formula	symmetry	case	functional	remark	result
SnS2	Fd-3m	-	PBE+D3(BJ)	-	average volume per atom 23.1 Å³/atom
TiMnSi2	P21	+0.5% strain applied along the [001] axis	GGA-PBEsol	-	N(E) within ~0.2 eV of EF 0.641 states/eV per atom; near-EF spin polarization 5.45 %; largest on-site spin moment 0.588 μ_B; E(ε) − E(0) 0.194 meV per atom; stress along the uniaxial loading direction (positive for tension) 0.976 GPa
MgRuP2	R3m	at 3 GPa	r²SCAN	-	N(E) within ~0.2 eV of EF 0.810 states/eV per atom; mean Fermi speed 3.562 10⁵ m/s
MgBi2SnO6	Cm	-	GGA-PBE	-	average volume per atom 14.5 Å³/atom
CaBaZr2O6	Amm2	-	r²SCAN	doubtful: it includes the strain energy of another functional's geometry	energy per atom referenced to the P4/mmm structure -26.22 meV per atom
H4NiO2Cl2	C2/m	-	HSEsol	-	net magnetization 0.22 Bohr magnetons per atom
α′-NaV2O5	-	-	PBE0	-	largest on-site spin moment 0.624 μ_B
ordered W0.4Mo0.6N	P-6m2	-	PET-MAD-S 1.6 (machine-learned potential)	-	average volume per atom 10.1 Å³/atom